Calculated properties

According to PBEsol, the BaCuSi (11-20) surface (P-6m2) (film 8.2 angstroms in thickness) has an electronic DOS in a window of about ±0.2 eV centered on the Fermi energy of 0.789 states/eV per atom.
At the PBEsol level, the Pd<sub>4</sub>Cu<sub>3</sub>Ga<sub>2</sub> (10-10) surface (P-3m1) (film 7.2 angstroms in thickness) shows an electronic DOS in a window of about ±0.2 eV centered on the Fermi energy of 0.375 states/eV per atom.
At the r2SCAN level, a (110)-oriented slab of Fe<sub>4</sub>PtNi (approximately 8 Å thick, indexed in the unit cell of the ordered structure) shows an electronic DOS in a window of about ±0.2 eV centered on the Fermi energy of 0.775 states/eV per atom, a spin polarisation of the electronic states near the Fermi level of -62.17 % and a highest spin magnetic moment among all atomic sites of 3.224 μ_B.
According to r2SCAN, the MgRh<sub>2</sub>Zn<sub>2</sub> (100) surface (P4/mbm) (film 13.8 angstroms in thickness) has an electronic DOS in a window of about ±0.2 eV centered on the Fermi energy of 0.405 states/eV per atom.
At the LDA level, a 2D form of Lu<sub>2</sub>CAt<sub>2</sub> (P-3m1) (1-layer-thick film) shows an electronic DOS in a window of about ±0.2 eV centered on the Fermi energy of 0.120 states/eV per atom.
According to r2SCAN, Ag7Cu3 (P4/mmm) has an electronic DOS in a window of about ±0.2 eV centered on the Fermi energy of 0.279 states/eV per atom.
According to r2SCAN+rVV10, the Ta<sub>6</sub>Nb<sub>5</sub> (100) surface (C2/m) (film 5.9 angstroms in thickness) has an electronic DOS in a window of about ±0.2 eV centered on the Fermi energy of 1.199 states/eV per atom.
According to PBEsol, the (101) surface of Zr4RuRh (P4/mmm) (6.2 Å film) has an electronic DOS in a window of about ±0.2 eV centered on the Fermi energy of 0.867 states/eV per atom.
According to HSE06, the Ir<sub>2</sub>PdSn<sub>4</sub> (10-11) surface (R-3m) (film 3.6 angstroms in thickness) has an electronic DOS in a window of about ±0.2 eV centered on the Fermi energy of 0.586 states/eV per atom.
At the r2SCAN level, the Y<sub>5</sub>P<sub>4</sub>S (110) surface (I4/m) (film 12.5 angstroms in thickness) shows an electronic DOS in a window of about ±0.2 eV centered on the Fermi energy of 0.183 states/eV per atom.
According to r2SCAN, a (101)-oriented slab of VMo<sub>4</sub>Si<sub>3</sub> (thickness: approx. 11 Å, indexing: ordered cell, substitution: W for outermost Mo) has an electronic DOS in a window of about ±0.2 eV centered on the Fermi energy of 0.760 states/eV per atom.
According to mBEEF, the InSn<sub>2</sub>Sb (110) surface (I-42d) (film 9.3 angstroms in thickness) has an electronic DOS in a window of about ±0.2 eV centered on the Fermi energy of 0.194 states/eV per atom.
According to HSE06, the (110) surface of NbCo3Al2 (P4/mmm) (7.8 Å film) has an electronic DOS in a window of about ±0.2 eV centered on the Fermi energy of 0.583 states/eV per atom.
According to r2SCAN+SOC, the Hf<sub>4</sub>RuRh<sub>3</sub> (100) surface (I4/mmm) (film 11.3 angstroms in thickness) has an electronic DOS in a window of about ±0.2 eV centered on the Fermi energy of 0.568 states/eV per atom.
According to AM05, FePdAl2 (P4/mmm) has an electronic DOS in a window of about ±0.2 eV centered on the Fermi energy of 0.316 states/eV per atom and a Fermi velocity averaged over the Fermi surface of 4.511 10⁵ m/s.
According to SOGGA, the PdCu<sub>4</sub>Zn<sub>5</sub> (110) surface (P4/mmm) (film 8.3 angstroms in thickness) (remark: doubtful) has an electronic DOS in a window of about ±0.2 eV centered on the Fermi energy of 0.425 states/eV per atom.
According to r2SCAN, the SrPd<sub>2</sub>Al (010) surface (Pmmn) (film 10.3 angstroms in thickness) (remark: doubtful) has an electronic DOS in a window of about ±0.2 eV centered on the Fermi energy of 0.347 states/eV per atom.
According to r2SCAN, the (010) surface of SrAgAl2Si (Imm2) (10.9 Å film) has an electronic DOS in a window of about ±0.2 eV centered on the Fermi energy of 0.347 states/eV per atom.
According to r2SCAN+D3(BJ), a sheet of SbVS4 (C2/m) (2 layers) has an electronic DOS in a window of about ±0.2 eV centered on the Fermi energy of 0.313 states/eV per atom, a spin polarisation of the electronic states near the Fermi level of 78.54 % and a highest spin magnetic moment among all atomic sites of 1.601 μ_B.
According to HSE06, a 2D form of SnMoSe<sub>4</sub> (Cm) (1-layer-thick film) has an electronic DOS in a window of about ±0.2 eV centered on the Fermi energy of 0.232 states/eV per atom.
According to optB88-vdW, the ordered Hf<sub>0.25</sub>Ti<sub>0.75</sub>As<sub>0.5</sub>P<sub>0.5</sub> (11-20) surface (P3m1) (film 7.1 angstroms in thickness) has an electronic DOS in a window of about ±0.2 eV centered on the Fermi energy of 0.767 states/eV per atom.
At the PBEsol level, the (100) surface of TaRh2Ni (I4/mmm) (3.9 Å film) shows an electronic DOS in a window of about ±0.2 eV centered on the Fermi energy of 0.887 states/eV per atom.
At the r2SCAN level, the Fe<sub>3</sub>Co<sub>3</sub>Ni (110) surface (I4mm) (film 6.9 angstroms in thickness) shows an electronic DOS in a window of about ±0.2 eV centered on the Fermi energy of 0.782 states/eV per atom, a spin polarisation of the electronic states near the Fermi level of -63.35 % and a highest spin magnetic moment among all atomic sites of 3.219 μ_B.
According to PBEsol, Ti4RhAg (P4/mmm) has an electronic DOS in a window of about ±0.2 eV centered on the Fermi energy of 0.593 states/eV per atom, a VRH shear modulus G of 65.81 GPa, a Young's modulus (Voigt–Reuss–Hill average) of 171.6 GPa, an elastic stiffness coefficient c<sub>11</sub> of 245.5 GPa, an elastic stiffness coefficient c<sub>12</sub> of 89.11 GPa and an elastic stiffness coefficient c<sub>13</sub> of 119.2 GPa.